Computed values

We ran TASK on the oxygen vacancy near the interface between amorphous Al$_{2}$O$_{3}$ and ZnO(11$\bar{2}$0) (0.8 Å into the amorphous Al2O3 from interface 2, at a site bonded to 2 Al + 1 Zn) (remark: one site in one model; includes a wider rearrangement of the stack; not converged with the cell's size; a lower structure may be missing; the same calculation in HSE06 missed its lab check) and found that its E$_{t}$ − E$_{v}$ (+2/0), ZnO is 1.92 eV.